Simulation summary

Q: What does r²SCAN+rVV10 give for trisilylamine adsorbed on bare Si(100), with buckled dimers (p(2×2)) (adsorbed without dissociation, 0.85/nm²) (remark: at best metastable, as a reacted form is lower in r2SCAN+rVV10)?
A: The deformation energy of the surface is 0.38 eV, the deformation energy of the adsorbate is 0.79 eV, the interaction energy of the deformed adsorbate and surface is -2.21 eV and the nonlocal dispersion term of the adsorption energy is -0.46 eV.

Task: estimate the r²SCAN+rVV10 result for phenol adsorbed on TiN(111), with a full layer of NH in the places of the next N (adsorbed without dissociation, 1.08/nm²) (remark: an idealized termination).
Answer: deformation energy of the surface 0.11 eV, deformation energy of the adsorbate 0.15 eV, interaction energy of the deformed adsorbate and surface -0.85 eV and nonlocal dispersion term of the adsorption energy -0.40 eV

Q: What does r²SCAN+rVV10 give for SiCl4 on H-precovered Co(0001) at one monolayer, H in fcc hollows (adsorbed without dissociation, 1.19/nm²)?
A: The deformation energy of the surface is 0.00 eV, the deformation energy of the adsorbate is 0.00 eV, the interaction energy of the deformed adsorbate and surface is -0.42 eV, the nonlocal dispersion term of the adsorption energy is -0.34 eV, the zero-point energy change on adsorption is 0.01 eV and the highest harmonic wavenumber of the adsorbate is 618 cm-1.

Q: What does r²SCAN+rVV10 give for atomic F adsorbed on bare Ge(111), with adatoms and rest atoms (2×2) (surface coverage 0.60 /nm²) (remark: the gap nearly closes, so it's sensitive to the cell and method)?
A: The deformation energy of the surface is 0.69 eV, the interaction energy of the deformed adsorbate and surface is -5.14 eV, the nonlocal dispersion term of the adsorption energy is -0.04 eV, the zero-point energy change on adsorption is 0.05 eV and the highest harmonic wavenumber of the adsorbate is 627 cm-1.

Task: estimate the r²SCAN+rVV10 result for TiI4/α-quartz SiO2(0001), geminal silanol density 9.7 nm⁻² (adsorbed without dissociation, 0.70/nm²).
Answer: deformation energy of the surface 0.21 eV, deformation energy of the adsorbate 0.43 eV, interaction energy of the deformed adsorbate and surface -1.29 eV, nonlocal dispersion term of the adsorption energy -0.53 eV, zero-point energy change on adsorption 0.01 eV and highest harmonic wavenumber of the adsorbate 319 cm-1

Q: What does r²SCAN+rVV10 give for CO adsorbed on the bare (111) facet of Ni (adsorbed without dissociation, 1.20/nm²)?
A: The deformation energy of the surface is 0.05 eV, the deformation energy of the adsorbate is 0.14 eV, the interaction energy of the deformed adsorbate and surface is -2.22 eV, the nonlocal dispersion term of the adsorption energy is -0.16 eV, the zero-point energy change on adsorption is 0.05 eV and the highest harmonic wavenumber of the adsorbate is 1812 cm-1.

Q: What does r²SCAN+rVV10 give for CO bound to hydroxylated monoclinic HfO2(001), areal density of bridging OH 7.6/nm² (adsorbed without dissociation, 0.95/nm²)?
A: The deformation energy of the surface is 0.15 eV, the deformation energy of the adsorbate is 0.00 eV, the interaction energy of the deformed adsorbate and surface is -0.61 eV, the nonlocal dispersion term of the adsorption energy is -0.16 eV, the zero-point energy change on adsorption is 0.06 eV and the highest harmonic wavenumber of the adsorbate is 2207 cm-1.

Q: What does r²SCAN+rVV10 give for Si(nPr)(OMe)3 adsorbed on W(110), with half a layer of O in threefold hollows (2×1) (coverage 0.59 per nm², intact)?
A: The deformation energy of the surface is 0.20 eV, the deformation energy of the adsorbate is 0.30 eV, the interaction energy of the deformed adsorbate and surface is -2.14 eV and the nonlocal dispersion term of the adsorption energy is -0.91 eV.